Computed values

Compound, System, Theory, Remark, ¹⁷O quadrupolar coupling constant C_Q [MHz], Electric-field-gradient (EFG) asymmetry η
a-InGaZnO4 cooled at a rate of 270 × 10¹² K/s, "O atom (neighbours Ga at 1.84 Å (which has 4 O), Zn at 2.01 Å (4 O), Zn at 2.08 Å (4 O), Zn at 2.10 Å (4 O); 2.9 Å from the defect) at interstitial H (charge -1; as H on metal; nearest metals Zn at 1.6 Å, In at 1.9 Å, Zn at 2.9 Å, In at 3.1 Å and Ga at 3.2 Å)", r2SCAN meta-GGA, "such values missed their lab check; a learned potential made the glass; usually not the lowest form at this charge; the sign means little, as η is near 1", 2.52, 0.94